DFT results

1. In$_{2}$STe$_{2}$ in Imm2: GGA-PBEsol volume 31.8 Å³ per atom